Calculations on a freestanding (10-10)-oriented film of wurtzite AlN (P63mc, 6 cation layers thick) (2 by 1 cell, each surface having taken up 2 H2O for every 31 Å²) with LDA on r2SCAN+rVV10 geometries (remark: not checked against measurements) yield an energy with respect to bulk wurtzite (P63mc) and gas-phase H2O at 0 K of -171.5 meV per cation.
With one-shot HSE06 on r2SCAN+rVV10 orbitals and geometries, we obtain for a freestanding (11-20)-oriented film of wurtzite ZnO (P63mc, 10 cation layers thick) (H2O coverage of 2 per 29 Å² on each side) (remark: not checked against measurements) an energy with respect to bulk wurtzite (P63mc) and gas-phase H2O at 0 K of -33.4 meV per cation.
Calculations on a freestanding (11-20)-oriented film of wurtzite GaN (P63mc, 10 cation layers thick) (H2O coverage of 4 per 29 Å² on each side) with r2SCAN on r2SCAN+rVV10 geometries (remark: not checked against measurements) yield an energy with respect to bulk wurtzite (P63mc) and gas-phase H2O at 0 K of -280.6 meV per cation.